harmonic transition-state theory on RPBE//rev-vdW-DF2 run on elementary step RuOF4* → RuF4* + O* on Si-covered Ru(0001) with 11.8 preadsorbed Si atoms per nm², periodic surface cell of 1.02 square nanometres (remark: the surface itself rearranges; an adsorbed state may be short-lived; it may split as it lands; the layer has a lower arrangement that the search missed; no saddle was found on the path; may be too fast, as any rise to the separated fragments isn't counted; further bonds break past the saddle) finished: decadic logarithm of the forward rate coefficient in s⁻¹ at 200 °C = 13.0, decadic logarithm of the forward rate coefficient in s⁻¹ at 300 °C = 13.1, decadic logarithm of the forward rate coefficient in s⁻¹ at 400 °C = 13.1